(100)-oriented Ga2NP surface (No. 31), 7.0 Å thick film; DFT-HSE06; electron affinity 3.2 eV
ordered Mg0.5Zn0.5HfO3 (No. 146); PW91; electron effective mass 0.47 m_e
Cu2Ni3Sn2 (No. 12); MACE-MPA-0 (machine-learned potential); volume 16 Å³/atom
BaMgSi (P4/nmm), (100) surface, 4.6 Å film; DFT-r2SCAN; surface energy 0.6 J/m2